DFT results

Mn on Si's site in 3C-SiC (F-43m) (3C polytype, charge 0, spin 3/2, about Cs symmetry) was studied in DFT-HSE06, where its total spin-up minus spin-down population of the C atoms equals -0.53 electrons, its total spin-up minus spin-down population of the Mn atoms equals 3.36 electrons and its total spin-up minus spin-down population of the Si atoms equals 0.17 electrons.